First-principles data

We ran r2SCAN ΔSCF on an O atom (neighbours Ga at 1.83 Å (which has 3 O), In at 2.06 Å (6 O), In at 2.13 Å (5 O); 2.73 Å from the defect) at an O vacancy holding two H (charge 0; as two H on metals; the missing O was bonded to 1 In, 1 Ga and 1 Zn; nearest metals Ga at 2.0 Å, Zn at 2.2 Å, In at 2.2 Å, Ga at 3.0 Å and Zn at 3.7 Å) in InGaZnO4 (amorphous, low density, 4.75 g/cm³) (remark: not checked against measurements; a learned potential made the glass) and found that its ΔEB(O 1s) with respect to the pristine-film O average is -0.40 eV.